rhombohedral FeCuC2O6 (space group R-3) (-1.5% biaxial strain in the (0001) plane) was studied in r2SCAN (remark: doubtful: the gap is so narrow that the bands may be crossed or inverted), where its calculated band-gap energy equals 0.1 eV.